## [Ru(C6H5N3)2(H2O)4]³⁺(aq), octahedral, doublet, ligand bound by 2 ring N, protonated at ring N ×2; ligand, in any protonation state: benzotriazole
B3LYP-D4/C-PCM with 12 explicit outer waters results
mean bond length from Ru to the ligand's ring N: 2.030 Å
mean bond length from Ru to water: 2.066 Å
number of hydrogen bonds donated to the outer waters: 10
number of hydrogen bonds accepted from the outer waters: 1

## wurtzite gallium mononitride (#186), In–Li complex (In_Ga–Li_Ga), charge 0, spin 1, about C1 symmetry, nucleus: Ga with 4 N at 1.93 to 1.95 Å, 3.32 Å from the atom with the most spin
hybrid DFT (HSE06) results
remark: the isotropic part lacks core polarization
principal ⁶⁹Ga hyperfine value (smallest in size): -48.3 MHz
principal ⁶⁹Ga hyperfine value (middle in size): -49.6 MHz
principal ⁶⁹Ga hyperfine value (largest in size): -51.0 MHz

## hydroxylated (001) surface of monoclinic HfO2 with 7.6 bridging OH groups per nm², band of the antisymmetric Hf-O stretch of O bonded to three Hf (mixed with the bend of OH bonded to three Hf; antisymmetric Hf-O stretch of OH bonded to two Hf; the 2nd highest in wavenumber of 3 such; one mode per cell) at the reacting site after the step O-H* + HfCl4 → O-HfCl3* + HCl, cell covering 1.1 square nanometres
r2SCAN+rVV10 results
remark: not checked against measurements; the product may have lower forms; less sure, as it couples to atoms that were held
infrared intensity (per cell, field normal to the surface): 3.4 km/mol

## missing oxygen atom in amorphous In-Ga oxide with an In-to-Ga atomic ratio of 1:1, 7-site average, 2 In + 1 Ga around O, EF = E_CBM, chemical potential from ½O2
hybrid DFT (HSE06) results
remark: a learned potential made the glass; not checked against measurements
formation energy (charge +2): 3.07 eV

## wurtzite Al0.67Sc0.33N(0001) film sandwiched between two Mo(110) electrodes under short-circuit boundary conditions, 8 cation planes thick, ordered alloy with zigzag chains of the rarer cation, bcc Mo strained to fit the film, abrupt single-domain model, with Pt in place of the metal of the electrode's first plane at its top interface, at the bottom electrode
LDA on r2SCAN+rVV10 geometries results
remark: the same calculation in r2SCAN+rVV10 missed its lab check; an electrode reconstructed; includes any change in the interface's bonding
change in the electron barrier on polarization switching (pointing away from the electrode minus toward it): -0.24 eV

## Ga-site Sn near the a-Al2O3/a-InGa3Zn2O8 interface, 2.2 Å deep in the a-InGa3Zn2O8 layer measured from interface 1, bonded to 4 O
hybrid DFT (HSE06) results
remark: one site in one model
net spin moment (charge state +1): 0.00 μB
length of the Sn atom's shortest bond, to O (charge state +1): 1.976 Å
intrinsic atomic orbital (IAO) charge of the Sn atom (charge state +1): 1.78 e

## system of one Si atom and an unsupported 1H-WS2 monolayer with one vacant S site in its upper face, from-above landing site
r2SCAN+rVV10 results
harmonic wavenumber of the guest with the sheet held still (highest mode): 357 cm-1
harmonic wavenumber of the guest with the sheet held still (2nd highest mode): 267 cm-1
harmonic wavenumber of the guest with the sheet held still (3rd highest mode): 254 cm-1

## wurtzite aluminium nitride, Na incorporated on the Al sublattice (Na_Al), μ_tot(q = -1) = 1 μB, μ_tot(q = -2) = 0 μB
DD-r2SCAN results
remark: such values missed their lab check
relaxation energy (charge -1, from the geometry of charge -2): 0.79 eV
Huang Rhys factor (charge -1, from the geometry of charge -2): 12
effective phonon energy (charge -1, along the -1/-2 configuration coordinate): 59 meV
relaxation energy (charge -2, from the geometry of charge -1): 0.88 eV
Huang Rhys factor (charge -2, from the geometry of charge -1): 12
effective phonon energy (charge -2, along the -1/-2 configuration coordinate): 65 meV

## zinc-blende gallium monophosphide (#216), As incorporated on the Ga sublattice (As_Ga), charge -1, spin 1/2, about C3v symmetry, nucleus: P with 4 Ga at 2.36 Å, 5.91 Å from the atom with the most spin, mean of 6 alike
PBEsol on HSE06 geometries results
remark: a mean over unlike nuclei or directions; the isotropic part lacks core polarization; in a test radical the isotropic part was over 25% off the all-electron value
isotropic ³¹P hyperfine coupling a: 21.9 MHz
axial ³¹P hyperfine coupling b (A∥ = a + 2b): 1.25 MHz

## Ru(0001), with a quarter layer of O in hcp hollows (2×2), band of the skeletal bend at N bonded to two C and two Ru (mixed with the antisymmetric Ru-N stretch of N bonded to two C and two Ru; the lower in wavenumber of 2 such; one mode per cell) at the reacting site after the step SiMe3(NMe2) → SiMe3* + NMe2*, cell covering 1.0 square nanometres
rev-vdW-DF2 results
remark: such values missed their lab check in r2SCAN+rVV10; the product may have lower forms
harmonic wavenumber: 423 cm-1

## MFM capacitor at V = 0 (film: Pca21 Hf0.5Zr0.5O2 (001), both electrodes: Mo (110)), 8 cation planes thick, ordered alloy, bcc Mo strained to fit the film, abrupt single-domain model, polarization counted from cubic fluorite, with Zn in place of all the outermost cations and 1 O removed for each outermost cation at its top interface, at the bottom electrode
RPBE on r2SCAN+rVV10 geometries results
remark: the same calculation in r2SCAN+rVV10 missed its lab check; includes any change in the interface's bonding
change in the electron barrier on polarization switching (pointing away from the electrode minus toward it): 0.26 eV

## rhodium monosilicide (#62), K incorporated on the Si sublattice (K_Si)
DFT (r2SCAN) results
remark: not checked against measurements
solution energy (against bulk K and bulk Si): 5.56 eV